First-principles data

At the r²SCAN level, interstitial As at the 90° Shockley partial in Si (Fd-3m, No. 227) (Burgers vector 1/6⟨112⟩, line along ⟨110⟩, glide plane (111), core structure: glide set, with the single-period reconstruction, one defect per 15.4 Å of line) shows a distance from As to its nearest atom (at the core, charge 0) of 2.27 Å, a Löwdin charge of As (at the core, charge 0) of -0.10 e, a Hirshfeld moment of As (at the core, charge 0) of 0.01 μB, a distance of its best site from the core's centre (charge 0) of 0.6 Å and an excess Voronoi volume of its best site in the clean core (charge 0) of 1.2 %.